Computed values

Task: estimate the ωB97M-V//ωB97X-D3(BJ) result for the gas-phase dissociative ionization e⁻ + Ti(NEt2) → Ti + NEt2⁺ (rearranged) + 2 e⁻ (remark: not checked against measurements; a ground state's spin is unsure).
Answer: 0 K thermochemical limit for the reaction 7.75 eV

Task: estimate the ωB97M-V//ωB97X-D3(BJ) result for dissociative electron attachment to gas-phase GaF₂ yielding F⁻ and GaF (remark: not checked against measurements).
Answer: 0 K thermochemical limit for the reaction -0.52 eV

Task: estimate the ωB97M-V//ωB97X-D3(BJ) result for the gas-phase dissociative ionization e⁻ + CCl2BrI → CClBrI⁺ + Cl + 2 e⁻.
Answer: 0 K thermochemical limit for the reaction 10.64 eV

Q: What does PBE0-D3(BJ)//ωB97X-D3(BJ) give for dissociative electron attachment to gas-phase HfCl₃(OH) yielding Cl⁻ and HfCl₂(OH) (remark: not checked against measurements)?
A: The 0 K thermochemical limit for the reaction is 1.70 eV.